PET-OMat-S (machine-learned potential) predicts that Al3Co2Fe2Si in P4/mmm, no. 123 (ordering with P4/mmm symmetry, 25% of pairs unlike) has an energy relative to the P4/mmm order with 8% unlike pairs of -16.39 meV/atom.